Crystal & Symmetry & Theory & Result \\
\hline
TlH2PO4 & P-1 & HSE & computed E$_{g}$ (direct) 5.46 eV; computed E$_{g}$^SOC 5.18 eV \\
tetragonal Sc$_{2}$Pt$_{2}$BiSb & P-4m2, #115 & HSE & computed E$_{g}$ (direct) 0.52 eV; computed E$_{g}$^SOC 0.34 eV; density 10.27 g cm⁻³; energy relative to competing phases 2 meV per atom \\